According to r²SCAN+U, monoclinic titanium monoxide(010) surface (space group C2/m) (on: cation) has an E_ads(H) on a metal or metalloid ion of -0.60 eV, an E_ads(O) on a metal or metalloid ion of -2.71 eV and an adsorption energy of H on a metal or metalloid ion less that of O of 2.10 eV.